With DFT-HSE06, we obtain for Sn4Ge4SeSTe6 [P-1] ((001) plane strained biaxially by +2.4%) a calculated smallest direct gap of 0.422 eV.
With r2SCAN+D3(BJ), we obtain for C26H12Se8 [P-1] a bulk modulus of 12 GPa.